| Crystal | Space group | Case | Functional | Mean-field Néel temperature by the fit to orders in HSE06 [K] | Curie-Weiss temperature by the fit to orders in HSE06 [K] | Magnon bandwidth by the fit to orders in HSE06 [meV] | Magnon speed by the fit to orders in HSE06 [km/s] |
|---|---|---|---|---|---|---|---|
| Fe2O(PO4) | C2/c | transition: Néel | HSE06 fit to orders | 631 | 195 | 140 | 11.3 |
| BiWO4 | Pna2_1 | transition: Néel | HSE06 fit to orders | 120 | 95 | 129 | 5.8 |